BEEF-vdW gives Ni2InSn3 (P-4m2, no. 115) (remark: doubtful: it includes the strain energy of another functional's geometry) an E − E(Pn-3m ordering) of 2.924 meV atom⁻¹.